Simulation summary

cubic perovskite TlMnF3
functional: PBEsol0
remark: not the ground state
magnetic moment: 1.00 μ_B/atom